| crystal | symmetry | case | functional | remark | result |
|---|---|---|---|---|---|
| gas-phase dissociative electron attachment e⁻ + BH2(NHMe) → BH2 + NHMe⁻ | - | - | PBE0-D3(BJ)//ωB97X-D3(BJ) | not checked against measurements | thermochemical threshold energy at 0 K 5.47 eV |
| low-density non-crystalline InGaZnO4 (mass density 5.53 g/cm³) | - | O atom (bonded to 2 In and 1 Zn; 3.80 Å from the defect) at an O vacancy holding two H (charge +2; as one H on metal and a hydroxyl; the missing O was bonded to 2 In and 2 Zn; nearest metals In at 1.9 Å, In at 2.1 Å, Zn at 2.4 Å, Zn at 3.1 Å and Ga at 3.6 Å) | r²SCAN | not checked against measurements; a learned potential made the glass; without the cell's charged background, about 0.2 eV higher per unit of positive charge; with the core hole its sign may differ | initial-state O 1s binding-energy shift (relative to its element's mean in the defect-free film) -0.25 eV; initial-state O 1s binding-energy shift (relative to the same atom without the defect) 0.20 eV |
| 4H-SiC | P63mc, No. 186 | K on the Si site (K_Si), lattice site of multiplicity 2 and Wyckoff letter a, bonded to 4 C, bond lengths averaging 1.88 Å | r2SCAN with HSE06 band edges | such peaks were too low in GaN | emission peak if radiative (hole capture at charge -1) 1.60 eV |
| the reaction BCl3* → BCl2* + Cl* on Mo(321) precovered with 23.4 B per nm² | - | 1.11 nm² cell | rev-vdW-DF2 | this method missed its lab check on clean surfaces' barriers; the surface itself rearranges; the layer rearranges into a lower form than its reference; an adsorbed state may be short-lived; the layer has a lower arrangement that the search missed; the saddle has no imaginary mode on a rigid slab; counts from the reactant's rearranged layer | activation barrier from the adsorbed reactant 0.02 eV |
| amorphous SiO2 slab bearing 4.1 OH per square nanometer of surface | - | band of the skeletal bend at CH bonded to two C (the 2nd highest in wavenumber of 3 such; one mode per cell) at the reacting site after the step O-H* + SiPh(OMe)3 → O-SiPh(OMe)2* + MeOH, A_cell = 1.5 nm² | rev-vdW-DF2 | such values missed their lab check in r2SCAN+rVV10; one small patch, and a learned potential made the glass; the product may have lower forms | harmonic wavenumber 611 cm-1 |
| bare Ru(0001) | - | reaction SiMe3(NHSiMe3) → hmds* + H* (by N-H scission; SiMe3(NHSiMe3) = hexamethyldisilazane), 1.01 nm² cell | rev-vdW-DF2//r2SCAN+rVV10 | r2SCAN+rVV10 missed its lab check on barriers | activation barrier (from the adsorbed state) 1.07 eV; transition-state energy (relative to the separated reactants) 0.31 eV |
| elementary step CHCCHCC* → CCCHCC* + H* at the Al/Ni-terminated (110) surface of NiAl | - | - | RPBE//rev-vdW-DF2 | not checked against measurements | reaction energy (each species adsorbed separately) 0.36 eV |
| a-HfO2 with Ru(0001) top and bottom electrodes | - | Hf atom (bonded to 5 O at 2.02 to 2.11 Å and 1 Ru at 2.82 Å; 2.7 Å into the amorphous HfO2 from the electrode's outer plane) in a stack | r2SCAN ΔSCF | atoms' shifts narrowly missed their lab check; one small model of the interface; the stack has a lower, rebuilt form; the shift's zero is unsure by a few tenths of an eV; the frozen core made Hf's shifts 21% too large in test molecules | core-level Hf 4f binding-energy shift (relative to the mean line 3 to 5.5 Å from the metal in the amorphous HfO2) -0.61 eV |